Relaxed structures from a DFT study of an O vacancy near the interface of monoclinic ZrO2(001) on amorphous SiO2

They can include metastable forms and reference structures, such as a clean host or a free molecule. Learned potentials proposed many of the starting structures, and made any amorphous part.

A periodic cell (O177Si39Zr50, charge +2), relaxed in r2SCAN:
266
Lattice="11.5549 0 0 0.1303 11.6515 0 0 0 26.6745" pbc="T T T"
O 10.657 1.666 0.112
O 0.505 4.016 0.066
O 1.064 6.682 0.096
O 2.515 8.719 0.136
O 7.971 8.845 0.145
O 3.619 11.43 0.074
O 6.207 4.237 0.348
O 7.698 0.16 0.572
O 2.865 2.282 0.585
O 9.738 5.295 0.553
Zr 5.89 11.516 0.627
O 5.3 7.103 0.778
Zr 9.921 8.957 0.988
Zr 3.438 6.843 1.231
Zr 0.842 2.219 1.253
Zr 7.831 4.522 1.262
Zr 9.232 0.849 1.53
Zr 4.803 3.205 1.454
Zr 0.099 5.582 1.593
Zr 2.567 10.252 1.592
Zr 6.769 8.008 1.688
O 1.248 0.256 1.764
O 3.641 4.928 1.752
O 8.392 2.709 1.859
O 5.895 9.832 1.871
O 10.76 7.437 2.019
O 5.539 1.43 2.385
O 10.173 10.74 2.381
O 7.761 6.208 2.458
O 0.918 3.808 2.567
O 3.365 8.433 2.583
O 8.622 8.686 2.75
O 10.962 1.714 2.776
O 1.759 6.342 2.773
O 6.344 4.02 2.87
O 3.899 11.03 2.868
O 1.22 9.748 3.131
O 10.398 5.155 3.238
O 8.199 0.566 3.345
O 3.58 2.88 3.28
O 5.9 7.63 3.517
Zr 0.366 11.607 3.699
Zr 7.2 2.319 3.782
Zr 2.628 4.637 3.777
Zr 9.564 7.025 3.771
Zr 4.917 9.438 3.845
Zr 4.014 1.073 4.103
Zr 8.746 10.368 4.128
Zr 10.949 3.372 4.217
Zr 6.368 5.713 4.226
Zr 1.768 8.011 4.179
O 1.956 0.738 4.441
O 4.353 5.422 4.496
O 6.727 10.094 4.503
O 8.943 3.042 4.556
O 11.326 7.578 4.606
O 5.904 1.337 5.094
O 1.317 3.66 5.143
O 8.281 5.984 5.139
O 10.638 10.635 5.053
O 3.66 8.332 5.191
O 11.256 1.474 5.384
O 6.673 3.813 5.44
O 2.085 6.128 5.436
O 9.05 8.452 5.413
O 4.447 10.818 5.419
O 3.609 2.072 5.943
O 1.358 9.114 5.891
O 10.58 4.438 5.987
O 8.356 11.39 5.957
O 5.996 6.649 6.087
Zr 1.595 1.732 6.375
Zr 8.552 4.08 6.436
Zr 10.94 8.68 6.423
Zr 6.352 11.042 6.396
Zr 3.955 6.401 6.453
Zr 9.976 0.417 6.768
Zr 5.354 2.769 6.794
Zr 3.135 9.731 6.817
Zr 0.777 5.103 6.862
Zr 7.758 7.4 6.855
O 2.185 11.54 7.109
O 9.061 2.258 7.2
O 4.414 4.573 7.198
O 6.788 9.194 7.161
O 11.445 6.926 7.304
O 6.243 1.05 7.721
O 10.954 10.359 7.684
O 1.647 3.372 7.766
O 8.632 5.699 7.813
O 4.024 8.016 7.819
O 0.106 1.275 8.015
O 4.827 10.582 8.007
O 7.074 3.635 8.059
O 2.468 5.944 8.1
O 9.433 8.241 8.096
O 1.979 9.345 8.533
O 8.865 0.069 8.564
O 4.286 2.441 8.592
O 11.219 4.736 8.669
O 6.703 7.08 8.737
Zr 7.972 1.881 8.999
Zr 5.708 8.872 9.045
Zr 1.095 11.194 8.975
Zr 3.346 4.239 9.076
Zr 10.306 6.565 9.174
Zr 4.722 0.597 9.372
Zr 9.443 9.91 9.431
Zr 0.152 2.915 9.454
Zr 7.143 5.247 9.519
Zr 2.504 7.612 9.543
O 2.72 0.223 9.751
O 7.45 9.591 9.806
O 9.713 2.423 9.953
O 5.132 4.909 9.952
O 0.533 7.126 10.018
O 6.625 0.847 10.331
O 11.33 10.208 10.268
O 2.024 3.203 10.377
O 9.018 5.41 10.449
O 4.445 7.802 10.464
O 0.46 0.991 10.631
O 7.395 3.31 10.614
O 5.184 10.311 10.604
O 2.86 5.644 10.726
O 9.767 7.969 10.818
O 4.335 1.646 11.139
O 2.117 8.924 11.171
O 9.03 11.053 11.205
O 11.328 3.906 11.329
Zr 2.314 1.218 11.64
O 6.749 6.169 11.604
Zr 9.274 3.639 11.684
Zr 7.111 10.55 11.711
Zr 4.739 5.957 11.754
Zr 0.107 8.311 11.821
Zr 6.163 2.218 11.885
Zr 10.822 11.636 11.935
Zr 3.874 9.542 11.997
Zr 1.552 4.639 12.139
O 3.054 11.236 12.428
Zr 8.463 7.095 12.505
O 7.566 8.833 12.466
O 5.024 3.883 12.6
O 1.478 6.943 12.675
O 11.062 9.91 12.779
O 9.698 1.675 12.907
O 2.559 2.919 12.949
O 7.264 0.688 12.972
O 7.661 3.096 13.142
O 9.4 4.997 13.141
O 4.022 7.768 13.096
O 0.714 0.65 13.235
O 5.499 10.62 13.181
O 10.561 7.118 13.3
O 3.292 5.451 13.396
O 4.796 1.606 13.689
Si 8.299 1.726 13.748
Si 4.017 3.112 13.65
O 0.442 4.828 13.736
Si 2.728 6.951 13.703
Si 10.629 5.612 14.025
Si 5.063 0.065 14.336
O 1.603 9.913 14.35
O 8.161 7.017 14.484
Si 0.859 11.392 14.567
O 10.889 11.133 15.099
O 3.942 11.159 15.146
O 3.909 3.534 15.159
O 2.305 7.502 15.169
O 8.244 1.69 15.367
O 6.166 0.264 15.483
O 10.366 5.316 15.592
Si 1.637 8.908 15.646
O 9.087 9.208 15.631
O 1.532 0.408 15.823
Si 8.365 7.762 15.894
O 0.098 8.796 16.119
Si 10.456 9.912 16.094
Si 6.926 1.407 16.325
Si 2.948 11.238 16.402
O 6.041 2.766 16.507
Si 4.655 3.622 16.579
O 6.92 7.957 16.561
O 4.855 5.202 16.843
O 2.513 9.705 16.767
Si 10.365 5.85 17.116
O 9.223 6.995 17.066
O 0.279 6.446 17.43
O 10.292 10.556 17.549
O 3.481 0.362 17.641
O 3.59 3.023 17.626
O 4.674 7.772 17.717
O 7.245 0.805 17.787
Si 6.168 8.419 17.894
Si 4.296 6.209 17.99
O 6.377 10.012 17.995
O 2.72 6.02 18.201
O 10.12 4.751 18.322
Si 3.14 1.727 18.46
Si 1.256 6.436 18.709
O 1.563 1.719 18.779
Si 7.107 11.207 18.811
Si 10.153 10.793 19.125
O 5.076 5.734 19.326
O 6.721 7.808 19.308
O 1.335 7.917 19.331
O 10.807 0.5 19.516
O 8.559 10.843 19.458
O 4.042 1.765 19.788
Si 10.852 4.483 19.777
O 0.644 5.396 19.795
Si 0.428 1.529 19.924
O 10.882 9.579 19.924
O 6.053 11.54 19.989
O 11.259 2.957 20.093
Si 6.219 6.521 20.138
Si 0.803 9.044 20.325
O 7.467 5.551 20.412
O 1.892 10.259 20.36
Si 4.871 0.81 20.781
O 9.889 4.894 21.023
O 1.21 0.984 21.27
Si 8.409 5.04 21.614
O 5.513 6.901 21.57
Si 2.251 11.306 21.558
O 3.85 11.625 21.599
O 5.818 1.734 21.708
O 0.731 8.43 21.835
O 5.275 4.274 22.029
O 7.797 3.616 22.172
Si 6.286 3.074 22.438
Si 5.08 5.764 22.625
O 8.362 6.17 22.808
O 1.8 10.557 22.961
O 3.569 5.835 23.174
Si 0.885 9.223 23.221
O 10.985 9.599 23.789
O 6.1 2.725 24.026
O 6.007 5.919 23.951
Si 7.451 6.606 24.078
O 1.514 8.215 24.348
O 7.248 8.19 24.326
O 10.485 0.413 24.414
O 11.375 2.855 24.494
O 1.687 4.707 24.477
Si 3.188 5.239 24.619
O 3.617 1.607 24.692
O 8.622 10.351 24.686
O 10.731 5.385 24.813
Si 10.211 10.539 24.826
Si 4.877 2.614 25.039
Si 0.294 4.268 25.127
O 4.151 4.083 25.217
Si 11.3 1.458 25.278
Si 7.454 9.445 25.331
O 8.17 5.991 25.415
O 3.207 6.56 25.632
O 6.149 10.313 25.699
O 1.267 1.032 25.762
Si 9.738 6.163 25.825
Si 1.904 7.637 25.764
Si 2.887 1.123 26.061
O 10.154 7.68 26.059
O 10.644 10.358 26.386
O 5.34 1.906 26.451

A periodic cell (O177Si39Zr50, charge +2), relaxed in HSE06:
266
Lattice="11.5549 0 0 0.1303 11.6515 0 0 0 26.6745" pbc="T T T"
O 0.488 4.022 0.104
O 1.051 6.694 0.124
O 3.613 11.439 0.115
O 10.648 1.665 0.157
O 2.512 8.719 0.177
O 7.96 8.846 0.169
O 6.207 4.226 0.39
O 7.691 0.18 0.614
O 2.859 2.295 0.632
O 9.71 5.292 0.575
Zr 5.898 11.522 0.634
O 5.288 7.119 0.83
Zr 9.906 8.952 1.001
Zr 0.834 2.224 1.283
Zr 7.814 4.526 1.306
Zr 3.434 6.855 1.262
Zr 4.795 3.213 1.488
Zr 9.216 0.869 1.576
Zr 0.084 5.595 1.614
Zr 2.562 10.263 1.627
Zr 6.758 8.027 1.719
O 1.246 0.267 1.797
O 3.641 4.942 1.785
O 8.378 2.72 1.897
O 5.883 9.845 1.884
O 10.736 7.437 2.035
O 5.525 1.452 2.41
O 10.151 10.757 2.397
O 7.741 6.222 2.48
O 0.905 3.821 2.588
O 3.353 8.446 2.608
O 10.963 1.725 2.796
O 1.752 6.352 2.784
O 8.618 8.694 2.765
O 6.342 4.032 2.899
O 3.888 11.036 2.899
O 1.221 9.766 3.155
O 3.579 2.897 3.308
O 10.4 5.172 3.259
O 8.197 0.585 3.379
O 5.899 7.652 3.539
Zr 0.364 11.62 3.712
Zr 7.192 2.334 3.804
Zr 2.622 4.651 3.784
Zr 9.558 7.036 3.783
Zr 4.91 9.451 3.859
Zr 4.005 1.086 4.119
Zr 8.739 10.379 4.142
Zr 10.943 3.385 4.234
Zr 6.357 5.73 4.244
Zr 1.759 8.02 4.195
O 1.949 0.758 4.452
O 4.344 5.443 4.505
O 6.72 10.114 4.508
O 8.938 3.065 4.565
O 11.318 7.602 4.606
O 5.891 1.354 5.104
O 8.267 6 5.147
O 10.627 10.654 5.055
O 1.307 3.676 5.152
O 3.647 8.35 5.199
O 11.255 1.483 5.389
O 6.673 3.819 5.448
O 2.083 6.135 5.434
O 9.051 8.456 5.417
O 4.451 10.822 5.428
O 1.353 9.105 5.905
O 3.604 2.068 5.955
O 10.576 4.437 5.995
O 8.353 11.382 5.968
O 5.989 6.653 6.093
Zr 1.59 1.739 6.372
Zr 8.549 4.086 6.433
Zr 3.949 6.407 6.448
Zr 10.935 8.684 6.42
Zr 6.35 11.047 6.394
Zr 9.971 0.425 6.767
Zr 5.347 2.778 6.796
Zr 3.129 9.741 6.818
Zr 0.772 5.109 6.863
Zr 7.752 7.408 6.857
O 2.169 11.542 7.096
O 9.045 2.258 7.186
O 4.401 4.577 7.187
O 6.778 9.195 7.153
O 11.428 6.925 7.29
O 6.233 1.057 7.714
O 10.944 10.366 7.672
O 1.64 3.38 7.762
O 8.62 5.708 7.804
O 4.013 8.024 7.809
O 0.107 1.281 8.004
O 7.079 3.64 8.048
O 4.831 10.585 7.999
O 2.469 5.948 8.082
O 9.435 8.246 8.088
O 1.991 9.365 8.532
O 8.874 0.083 8.56
O 4.296 2.456 8.589
O 11.227 4.746 8.66
O 6.708 7.09 8.726
Zr 7.97 1.888 8.98
Zr 5.71 8.877 9.025
Zr 1.094 11.206 8.954
Zr 3.343 4.246 9.055
Zr 10.305 6.568 9.155
Zr 4.721 0.604 9.357
Zr 0.151 2.924 9.443
Zr 9.44 9.92 9.415
Zr 7.144 5.254 9.503
Zr 2.499 7.62 9.523
O 2.717 0.249 9.717
O 7.448 9.605 9.784
O 9.71 2.443 9.923
O 5.132 4.926 9.923
O 0.53 7.143 9.986
O 11.322 10.231 10.236
O 6.621 0.858 10.309
O 2.02 3.215 10.361
O 9.013 5.405 10.42
O 4.439 7.811 10.436
O 0.468 0.995 10.615
O 7.397 3.312 10.586
O 5.188 10.307 10.581
O 2.861 5.644 10.694
O 9.776 7.958 10.799
O 4.338 1.637 11.117
O 2.118 8.903 11.152
O 9.034 11.034 11.193
O 11.326 3.903 11.299
Zr 2.323 1.215 11.609
Zr 9.275 3.642 11.648
O 6.745 6.177 11.578
Zr 4.74 5.96 11.709
Zr 7.114 10.545 11.683
Zr 0.105 8.294 11.793
Zr 6.165 2.219 11.855
Zr 10.832 11.621 11.905
Zr 3.873 9.538 11.961
Zr 1.556 4.631 12.107
O 7.569 8.834 12.435
O 3.041 11.223 12.367
Zr 8.455 7.101 12.496
O 5.03 3.884 12.555
O 1.468 6.923 12.64
O 11.088 9.9 12.736
O 7.252 0.686 12.934
O 9.693 1.654 12.866
O 2.567 2.917 12.917
O 4.015 7.759 13.046
O 7.673 3.084 13.093
O 9.391 4.998 13.107
O 5.488 10.62 13.146
O 0.703 0.627 13.215
O 3.293 5.442 13.342
O 10.552 7.109 13.269
O 4.81 1.618 13.648
Si 4.027 3.124 13.611
Si 8.298 1.714 13.706
O 0.434 4.817 13.685
Si 2.728 6.939 13.655
Si 10.626 5.601 13.988
Si 5.064 0.074 14.294
O 1.609 9.899 14.32
O 8.149 7.021 14.464
Si 0.844 11.363 14.541
O 3.944 3.552 15.118
O 2.318 7.489 15.12
O 10.882 11.086 15.083
O 3.928 11.21 15.102
O 8.234 1.685 15.324
O 6.164 0.26 15.443
O 10.385 5.303 15.558
Si 1.659 8.892 15.609
O 9.11 9.16 15.655
O 1.504 0.376 15.804
Si 8.358 7.73 15.891
O 0.13 8.774 16.102
Si 10.478 9.874 16.095
Si 6.927 1.393 16.292
Si 2.94 11.231 16.363
O 6.04 2.747 16.495
Si 4.656 3.605 16.557
O 6.921 7.949 16.564
O 2.552 9.685 16.713
O 4.844 5.176 16.859
O 9.191 6.92 17.047
Si 10.357 5.804 17.093
O 0.251 6.427 17.434
O 3.449 0.339 17.62
O 3.574 2.986 17.572
O 10.333 10.511 17.552
O 7.251 0.773 17.743
O 4.67 7.746 17.707
Si 6.158 8.398 17.895
Si 4.274 6.191 17.991
O 6.364 9.99 18.009
O 2.696 6.016 18.192
O 10.12 4.693 18.288
Si 3.127 1.708 18.432
Si 1.229 6.41 18.71
O 1.556 1.718 18.771
Si 7.112 11.196 18.79
Si 10.162 10.77 19.12
O 5.035 5.726 19.338
O 6.697 7.784 19.309
O 1.299 7.879 19.358
O 8.565 10.829 19.426
O 10.811 0.479 19.502
O 4.042 1.749 19.748
Si 10.829 4.445 19.757
O 0.619 5.358 19.783
Si 0.425 1.508 19.914
O 10.875 9.568 19.949
O 6.079 11.564 19.974
O 11.245 2.927 20.095
Si 6.182 6.508 20.143
Si 0.789 9.017 20.348
O 7.423 5.531 20.417
O 1.89 10.217 20.365
Si 4.87 0.81 20.754
O 9.847 4.863 20.985
O 1.212 0.952 21.25
Si 2.258 11.28 21.543
Si 8.381 5.027 21.604
O 5.477 6.896 21.571
O 3.853 11.61 21.56
O 5.785 1.745 21.699
O 0.726 8.417 21.863
O 5.248 4.277 22.062
O 7.766 3.613 22.182
Si 6.257 3.07 22.449
Si 5.062 5.772 22.643
O 8.351 6.169 22.787
O 1.821 10.543 22.955
O 3.559 5.845 23.213
Si 0.9 9.221 23.239
O 11.005 9.613 23.804
O 6.007 5.946 23.949
O 6.07 2.703 24.032
Si 7.458 6.616 24.066
O 7.263 8.198 24.334
O 1.524 8.23 24.382
O 10.494 0.411 24.463
O 11.363 2.858 24.539
O 1.687 4.698 24.521
O 3.595 1.615 24.733
Si 3.183 5.243 24.654
O 8.639 10.346 24.715
O 10.737 5.389 24.847
Si 10.227 10.532 24.854
Si 4.862 2.614 25.062
O 4.154 4.089 25.24
Si 0.29 4.269 25.165
Si 11.293 1.465 25.326
Si 7.461 9.446 25.348
O 8.174 5.987 25.392
O 3.195 6.558 25.674
O 6.166 10.327 25.717
O 1.26 1.061 25.824
Si 9.723 6.155 25.846
Si 1.899 7.644 25.799
Si 2.885 1.138 26.112
O 10.129 7.67 26.096
O 10.661 10.323 26.406
O 5.319 1.91 26.478

A periodic cell (O177Si39Zr50, charge +1, net moment 1 μB), relaxed in HSE06:
266
Lattice="11.5549 0 0 0.1303 11.6515 0 0 0 26.6745" pbc="T T T"
O 0.529 4.086 0.104
O 2.73 8.722 0.117
O 7.988 8.883 0.14
O 3.549 11.453 0.095
O 10.623 1.796 0.15
O 1.174 6.745 0.195
O 6.263 4.222 0.391
O 7.596 0.25 0.634
O 2.838 2.317 0.617
O 9.737 5.347 0.575
Zr 5.825 11.509 0.664
O 5.349 7.121 0.83
Zr 10.073 9.024 1.074
Zr 0.82 2.238 1.291
Zr 7.867 4.506 1.321
Zr 3.49 6.869 1.263
Zr 9.234 0.793 1.49
Zr 4.821 3.225 1.482
Zr 0.13 5.615 1.636
Zr 2.462 10.216 1.568
Zr 6.836 8.041 1.692
O 1.221 0.301 1.809
O 3.678 4.947 1.787
O 8.408 2.689 1.882
O 5.915 9.832 1.9
O 10.799 7.415 2.097
O 5.523 1.456 2.405
O 7.779 6.222 2.495
O 10.201 10.773 2.477
O 0.925 3.826 2.599
O 3.329 8.444 2.6
O 10.946 1.746 2.8
O 1.784 6.338 2.824
O 8.685 8.703 2.77
O 6.377 4.027 2.9
O 3.879 11.042 2.875
O 8.202 0.556 3.34
O 3.601 2.901 3.303
O 10.407 5.154 3.262
O 1.294 9.82 3.32
O 5.915 7.651 3.517
Zr 0.37 11.642 3.729
Zr 7.223 2.304 3.776
Zr 2.645 4.643 3.792
Zr 9.582 7.027 3.786
Zr 4.907 9.459 3.818
Zr 4.011 1.07 4.089
Zr 10.952 3.379 4.225
Zr 6.375 5.744 4.227
Zr 1.77 8.026 4.207
Zr 8.755 10.385 4.155
O 1.961 0.808 4.457
O 4.367 5.443 4.513
O 6.728 10.107 4.514
O 8.947 3.051 4.574
O 11.33 7.592 4.644
O 5.905 1.342 5.09
O 10.639 10.65 5.101
O 1.314 3.672 5.16
O 8.279 5.991 5.159
O 3.662 8.346 5.196
O 11.264 1.479 5.401
O 9.056 8.449 5.432
O 4.454 10.819 5.42
O 6.684 3.813 5.454
O 2.104 6.117 5.462
O 3.624 2.069 5.961
O 10.585 4.436 6.003
O 1.372 9.048 5.979
O 8.359 11.403 5.971
O 6.006 6.664 6.09
Zr 1.614 1.745 6.365
Zr 8.556 4.086 6.426
Zr 3.967 6.41 6.444
Zr 10.944 8.681 6.434
Zr 6.354 11.05 6.376
Zr 9.987 0.423 6.773
Zr 5.362 2.778 6.777
Zr 3.144 9.738 6.809
Zr 0.78 5.108 6.859
Zr 7.762 7.409 6.854
O 2.171 11.536 7.092
O 9.063 2.261 7.2
O 4.417 4.58 7.194
O 6.796 9.202 7.165
O 11.428 6.913 7.311
O 6.247 1.065 7.712
O 10.958 10.368 7.7
O 1.655 3.389 7.77
O 8.631 5.712 7.819
O 4.032 8.03 7.813
O 0.123 1.287 8.015
O 4.846 10.595 7.999
O 7.096 3.646 8.057
O 2.486 5.957 8.098
O 9.448 8.25 8.103
O 8.884 0.084 8.571
O 4.312 2.461 8.593
O 2.028 9.381 8.561
O 11.235 4.744 8.676
O 6.714 7.093 8.735
Zr 7.985 1.893 8.977
Zr 3.357 4.249 9.05
Zr 5.725 8.884 9.019
Zr 1.11 11.207 8.954
Zr 10.32 6.569 9.156
Zr 4.739 0.613 9.347
Zr 0.163 2.924 9.443
Zr 9.455 9.925 9.419
Zr 7.158 5.256 9.499
Zr 2.515 7.624 9.517
O 2.733 0.262 9.719
O 7.463 9.604 9.797
O 9.722 2.444 9.943
O 5.147 4.932 9.931
O 0.543 7.155 9.991
O 6.634 0.862 10.313
O 11.337 10.23 10.252
O 2.03 3.217 10.366
O 9.02 5.418 10.447
O 4.448 7.814 10.444
O 0.482 0.996 10.622
O 7.409 3.318 10.593
O 5.202 10.31 10.584
O 2.873 5.644 10.702
O 9.788 7.964 10.81
O 4.354 1.644 11.121
O 2.129 8.911 11.165
O 9.045 11.042 11.203
O 11.339 3.91 11.312
Zr 2.34 1.221 11.604
O 6.755 6.188 11.591
Zr 9.289 3.653 11.657
Zr 4.752 5.97 11.707
Zr 7.127 10.546 11.685
Zr 0.119 8.31 11.79
Zr 6.177 2.226 11.853
Zr 10.843 11.628 11.909
Zr 3.881 9.544 11.957
Zr 1.569 4.636 12.103
O 7.593 8.84 12.448
O 3.056 11.233 12.377
Zr 8.474 7.103 12.485
O 5.042 3.887 12.564
O 1.478 6.933 12.641
O 11.1 9.912 12.751
O 7.257 0.693 12.944
O 9.701 1.655 12.887
O 2.576 2.922 12.918
O 7.681 3.093 13.101
O 9.42 4.991 13.14
O 4.023 7.776 13.059
O 0.711 0.637 13.224
O 5.501 10.621 13.154
O 3.308 5.454 13.346
O 10.568 7.117 13.27
Si 4.035 3.126 13.611
O 4.812 1.62 13.657
Si 8.302 1.722 13.714
O 0.462 4.826 13.697
Si 2.736 6.948 13.654
Si 10.658 5.617 13.999
Si 5.066 0.076 14.296
O 1.614 9.906 14.329
O 8.162 7.016 14.463
Si 0.848 11.369 14.543
O 3.941 3.555 15.12
O 2.316 7.491 15.124
O 10.887 11.098 15.095
O 3.936 11.204 15.113
O 8.225 1.7 15.335
O 6.16 0.27 15.454
O 10.459 5.364 15.586
Si 1.659 8.894 15.611
O 9.111 9.165 15.652
O 1.51 0.379 15.81
Si 8.357 7.733 15.883
O 0.129 8.782 16.104
Si 10.476 9.88 16.095
Si 6.917 1.407 16.299
Si 2.942 11.229 16.366
O 6.027 2.76 16.511
O 6.914 7.961 16.548
Si 4.637 3.611 16.563
O 2.549 9.684 16.722
O 4.805 5.183 16.873
Si 10.371 5.85 17.122
O 9.174 6.931 17.057
O 0.228 6.52 17.537
O 3.445 0.335 17.63
O 3.553 2.984 17.573
O 10.317 10.513 17.554
O 4.673 7.756 17.714
O 7.235 0.787 17.754
Si 6.165 8.4 17.889
Si 4.263 6.208 18.01
O 6.365 9.992 18.009
O 2.684 6.069 18.237
O 10.134 4.712 18.294
Si 3.116 1.705 18.437
O 1.546 1.71 18.782
Si 1.224 6.434 18.797
Si 7.098 11.204 18.794
Si 10.147 10.767 19.122
O 5.041 5.736 19.344
O 6.719 7.777 19.293
O 8.552 10.843 19.431
O 10.812 0.463 19.515
O 1.292 7.849 19.552
O 4.034 1.756 19.751
Si 10.828 4.439 19.766
O 0.639 5.315 19.81
Si 0.416 1.504 19.926
O 10.844 9.556 19.946
O 6.054 11.557 19.975
O 11.213 2.911 20.087
Si 6.203 6.507 20.14
O 7.437 5.519 20.404
O 1.853 10.223 20.449
Si 0.734 9.039 20.457
Si 4.862 0.821 20.762
O 9.854 4.868 20.993
O 1.201 0.977 21.271
Si 8.388 5.038 21.613
O 5.518 6.906 21.57
Si 2.243 11.309 21.598
O 3.842 11.635 21.58
O 5.802 1.76 21.675
O 0.566 8.549 21.999
O 5.275 4.289 22.057
O 7.78 3.624 22.199
Si 6.268 3.074 22.456
Si 5.101 5.783 22.648
O 8.36 6.202 22.767
O 1.811 10.614 23.028
O 3.593 5.86 23.192
Si 0.86 9.325 23.376
O 6.051 5.948 23.949
O 6.059 2.679 24.023
Si 7.484 6.666 24.061
O 11.049 9.767 24.085
O 7.24 8.24 24.312
O 10.376 0.579 24.448
O 1.536 8.265 24.417
O 11.354 2.963 24.527
O 1.715 4.729 24.494
Si 3.212 5.259 24.635
O 8.54 10.414 24.62
O 3.565 1.631 24.723
O 10.803 5.507 24.869
Si 10.08 10.731 24.923
Si 4.846 2.607 25.058
O 4.177 4.099 25.215
Si 0.32 4.35 25.175
Si 11.25 1.577 25.318
O 8.242 6.087 25.378
Si 7.435 9.479 25.356
O 3.248 6.562 25.646
O 6.119 10.329 25.738
O 1.209 1.106 25.798
Si 1.981 7.675 25.815
Si 9.777 6.253 25.875
Si 2.84 1.16 26.102
O 10.227 7.753 26.152
O 5.292 1.922 26.475
O 10.28 10.705 26.533
